Simulation summary

With MACE-MPA-0 (machine-learned potential), we obtain for Cs₂AlGaH₄ [No. 6] an energy of mixing from CsAlH2 and CsGaH2 in the Cmcm structure of -4.841 meV/atom.